Simulation summary

| formula | symmetry | system | theory | calculated band gap E_g [eV] |
|---|---|---|---|---|
| SrRuPF | No. 129 | (100) facet, slab thickness = 10.0 Å | r²SCAN | 0.00 |
| Ti3TaN | Pm-3m | - | HSE | 0.00 |